We ran HSE06 (relaxed in HSE06) on a substitutional nitrogen impurity (N_O) in amorphous InGaZnO4 (nearest neighbors of the original O atom: Ga (1.90 Å), Zn (2.13 Å), In (2.18 Å), In (2.25 Å)) (remark: a learned potential made the glass; not checked against measurements, and a related check on crystals missed; one site in one model) and found that its transition level below conduction band (+1/0) is 0.96 eV, its transition level below conduction band (0/-1) is 1.04 eV, its transition level above valence band (+1/-1) is 1.64 eV, its transition level above valence band (+1/0) is 1.67 eV and its transition level above valence band (0/-1) is 1.60 eV.
When migration of the Mo_Ru–V_Ru pair in hexagonal close-packed Ru (path: the lowest for long-range travel) is calculated with GGA-PBEsol (remark: a rival form or path lies close; this method missed its lab check), the lowest principal value of the saddle's elastic dipole less the ground state's orientation average (positive if it expands the crystal) is 0.7 eV, the middle principal value of the saddle's elastic dipole less the ground state's orientation average (positive if it expands the crystal) is 6.9 eV and the highest principal value of the saddle's elastic dipole less the ground state's orientation average (positive if it expands the crystal) is 10.5 eV.
We ran r2SCAN+rVV10 on Ca-doped anatase TiO2 with 1 Ca substituting for Ti and 1 oxygen vacancy per 12 formula units (minimum-energy configuration among those tried, stress σ = 0, SG Cm, ideal anatase axes a ≤ b) (remark: not checked against measurements; includes local shifts around the defects) and found that its mean polar displacement of Ti along a is 0.011 Å, its mean polar displacement of Ti along b is 0.000 Å, its mean polar displacement of Ti along c is 0.009 Å and its ionic polarization from formal charges is 1.8 μC/cm².
When 3C-SiC (F-43m) containing 1.8×10²¹ cm⁻³ of substitutional Te_Si (3.7% of the Si sublattice) (periodically repeated neutral impurity with -43m point symmetry, at the pure host's r2SCAN lattice constants, SOC not included) is calculated with r²SCAN (remark: the same calculation in HSE06 missed its lab check; another form is close in energy, and other methods may prefer it), the computed change in the band gap (undoped host with as many electrons in jellium) is -0.033 eV, the optical effective mass (undoped host with as many electrons in jellium) is 0.422 m_e and the unscreened plasma energy (undoped host with as many electrons in jellium) is 3.42 eV.
We ran r2SCAN+rVV10 on polar orthorhombic (Pca21) ZrO2 with uncompensated vacancies on 3.12% of the O sites ((001) film at 0% biaxial strain, Zr32O62 cell) (remark: not checked against measurements) and found that its lattice constant a is 5.269 Å, its lattice constant b is 5.063 Å and its lattice constant c is 5.063 Å.
We ran harmonic transition-state theory on rev-vdW-DF2 on the reaction Mo(NH2)Br2* + H* → Mo(NH2)Br* + HBr* on Mo/N-terminated β-Mo2N(001) (remark: this method missed its lab check on barriers; close to its periodic image, so may depend on the cell's size; no saddle, and the path may rise further) and found that its log10 of the forward rate constant in s⁻¹ (200 °C, per site at unit coverages) is -11.0, its log10 of the forward rate constant in s⁻¹ (300 °C, per site at unit coverages) is -6.7 and its log10 of the forward rate constant in s⁻¹ (400 °C, per site at unit coverages) is -3.6.
When the reaction Ir(cod)* + O* → Ir* + cyclo[CH(O)CH2CH2CHCHCH2CH2CH]* on Ir(111) (cod: 1,5-cyclooctadiene) is calculated with optB88-vdW//rev-vdW-DF2 (remark: the same calculation in rev-vdW-DF2 missed its lab check; only an estimate, as no saddle converged), the activation barrier from the separately adsorbed reactants is 3.06 eV.
We ran PBEsol Born charges on the cell's unreacted O-H bonds (4, held in place) around the step O-HfCl3* + H2O → O-HfCl2(OH)* + HCl (earlier: HfCl4 binds at O-H and loses Cl as HCl) on OH-terminated α-cristobalite SiO2(101) with 4.9 single Si-OH groups per nm² (simulation cell of 1.6 nm²) (remark: not checked against measurements; the product may have lower forms; rough, from few k-points) and found that its summed infrared intensity of their stretches (after the step, field normal to the surface) is 202 km/mol.
We ran HSE on V_O defect in amorphous In-Zn oxide, In/Zn = 5/1 (Fermi level at the conduction band edge, relative to ½O2) (remark: a learned potential made the glass; not checked against measurements) and found that its standard deviation over samples of the lowest formation energy plus long-range migration barrier (charge +2) is 0.28 eV.
When an interstitial N atom paired with N incorporated on the C sublattice (N_i–N_C) in 4H-SiC (4H polytype, charge +1, spin 1/2, on the quasi-cubic site of C, about Cs symmetry, nucleus: C with 1 N at 1.38 Å and 2 Si at 1.80 Å, with the most spin) is calculated with HSE, the isotropic ¹³C hyperfine coupling a is 64.8 MHz, the axial ¹³C hyperfine coupling b (A∥ = a + 2b) is 63.8 MHz, the net spin on the atom (in its Voronoi cell) is 0.662 electrons, the net s spin on the atom (in its PAW sphere) is 0.021 electrons and the net p spin on the atom (in its PAW sphere) is 0.346 electrons.
We ran r²SCAN on a Zn atom (bonded to 4 O; 3.62 Å from the defect) at an O vacancy holding one H (charge +1; as H on metal; the missing O was bonded to 2 Ga and 1 Zn; nearest metals Ga at 1.8 Å, Zn at 2.3 Å, Ga at 2.3 Å, Zn at 3.1 Å and Ga at 3.1 Å) in amorphous mixed oxide of indium, gallium and zinc in the atomic proportions 1:3:6 (remark: such values missed their lab check; a learned potential made the glass; the sign means little, as η is near 1) and found that its quadrupole coupling C_Q of ⁶⁷Zn is 18.6 MHz and its field-gradient asymmetry η is 0.97.
When the gas-phase dissociation GaH3(thf) → GaH2(thf) + H (thf: tetrahydrofuran) is calculated with ωB97M-V//ωB97X-D3(BJ) (remark: not checked against measurements), the bond dissociation energy at 0 K is 3.53 eV.
We ran transition-state theory on ωB97M-V//r2SCAN+rVV10 on the reaction N-H* + Ru(tmm)(CO)3 → N-Ru(CO)3(tmm·H)* (Ru(tmm)(CO)3 = tricarbonyl(trimethylenemethane)ruthenium) at a full inhibitor layer of pivalic acid (bound by tBuCOOH + NH2* → C5H9O2* + NH3; 3.4 per nm²), less one molecule per cell, on amorphous Si3N4 film surface with NH2 and NH site densities of 4.3 and 4.3 nm⁻², respectively (lateral cell area 1.16 nm², under 10 Pa of gas) (remark: not checked against measurements; from a constrained structure, not a true saddle; its edge-sharing tetrahedra may be unusually reactive; one patch of a glass that a learned potential made; the product can fall back, so it assumes a further step that takes 1 s; the slab has a lower form; with estimated vibrations) and found that its log10 of the net rate per site in s⁻¹, ignoring competing reactions (150 °C) is -23.8, its log10 of the net rate per site in s⁻¹, ignoring competing reactions (250 °C) is -21.9 and its log10 of the net rate per site in s⁻¹, ignoring competing reactions (350 °C) is -20.5.
We ran r²SCAN on decohesion at a (111) layer of lithium atoms substituting for rhodium in Rh in Fm-3m, no. 225 (Li coverage 4.0 atoms nm⁻² or 1 per 4 primitive 1×1 cells, no net cell charge, cleavage through a 2.19 Å interlayer gap) (remark: not checked against measurements) and found that its relaxed work of separation (both faces together) is 4.31 J/m².
We ran CCSD(T)//ωB97X-D3(BJ) on the gas-phase dissociative ionization e⁻ + MgCl(OEt) → Mg(OEt) + Cl⁺ + 2 e⁻ (remark: not checked against measurements) and found that its thermochemical threshold energy at 0 K is 17.70 eV.
When a free-standing (001) film of 6 cation layers cut from monoclinic (P21/c) HfO2 (with 1 H2O taken up on each face per 26 Å² cell) is calculated with PBEsol on r2SCAN+rVV10 geometries (remark: the same calculation in r2SCAN+rVV10 missed its lab check), the surface energy (mean of both faces, relative to the crystal and free H2O at 0 K) is 0.42 J/m² and the energy change from the bare film (per H2O taken up, negative if favorable) is -2.097 eV.
When a silicon–germanium divacancy (V_Si–V_Ge) in zinc-blende SiGe (an ordered alloy, charge -2, spin 1, about Cs symmetry, nucleus: Si with 4 Ge at 2.40 to 2.42 Å, 8.06 Å from the atom with the most spin, mean of 2 alike) is calculated with r2SCAN on HSE06 geometries, the net spin on the atom (in its Voronoi cell) is 0.018 electrons.
We ran transition-state theory on rev-vdW-DF2//r2SCAN+rVV10 on the reaction H* + H* → H2(g) (recombinative desorption) at neighbouring atoms of two dimers in one row (Ge-H and Ge-H) on H-covered Ge(001)-2×1, with one As atom as the first atom's partner in its dimer (no H on As, 2.56 nm² cell) (remark: r2SCAN+rVV10 missed its lab check on barriers) and found that its log10 of the rate constant of crossing the barrier in s⁻¹ (300 °C) is 2.0, its log10 of the rate constant of crossing the barrier in s⁻¹ (400 °C) is 3.7 and its log10 of the rate constant of crossing the barrier in s⁻¹ (500 °C) is 4.9.
We ran r2SCAN+rVV10//rev-vdW-DF2 on CH3C(CH3)NCH adsorbed on the (111) facet of CoSi2 with Si as the terminating layer (remark: the same calculation in rev-vdW-DF2 missed its lab check) and found that its formation energy (against CH4(g), NH3(g) and H2(g)) is 3.94 eV.
When gaseous Hf(nPr)(NMe2)3 is calculated with PBE0-D3(BJ), the dipole moment is 1.29 D, the HOMO energy is -6.00 eV, the computed HOMO-LUMO gap is 5.70 eV, the zero-point energy is 881.8 kJ/mol, the standard entropy at 298 K is 627 J/(mol K) and the harmonic wavenumber of the strongest infrared band is 2969 cm-1.
We ran r2SCAN+rVV10+SOC on Pt adatom on a freestanding 2H-MoS2 monolayer (remark: such values missed their lab check) and found that its transition level above valence band (+1/0) is -0.16 eV, its transition level below conduction band (+1/0) is 1.89 eV, its transition level relative to the vacuum level (+1/0) is -6.28 eV, its transition level above valence band (0/-1) is 2.08 eV, its transition level below conduction band (0/-1) is -0.35 eV and its transition level relative to the vacuum level (0/-1) is -4.05 eV.
When B in place of one Ni atom 3.8 Å below the Ni-terminated δ-Ni2Si(100) surface (axes b < a < c, B relaxes off the site) is calculated with RPBE on rescaled rev-vdW-DF2 geometries (remark: the same calculation in rev-vdW-DF2 missed its lab check on pure metals; the clean slab may be magnetic), the substitution energy (B taken from gaseous BH3 minus 3/2 H2, Ni returned to ferromagnetic solid Ni) is 0.53 eV.
When the elementary step NH3* → NH2* + H* on CH2CHCH2-covered Mo(110) with 1.8 preadsorbed CH2CHCH2 per nm² (A = 1.12 nm²) is calculated with harmonic transition-state theory on RPBE//rev-vdW-DF2, the log10 of the forward rate constant in s⁻¹ (200 °C) is 5.9, the log10 of the forward rate constant in s⁻¹ (300 °C) is 7.1, the log10 of the forward rate constant in s⁻¹ (400 °C) is 7.8 and the log10 of the backward rate constant in s⁻¹ (300 °C, per site at unit coverages) is -0.7.
We ran r2SCAN+rVV10 on lanthanum-doped Hf0.5Zr0.5O2, monoclinic P21/c polymorph, 6.25% cation-site substitution, 1.56% of O sites vacant as compensation (lattice-matched to the polar phase's (111) plane under +1% biaxial strain, own minimum-energy orientation, cation disorder from a single Hf15Zr15La2O63 SQS) and found that its volume per cation site is 33.75 Å³ and its mean in-plane stress (positive if tensile) is -4.6 GPa.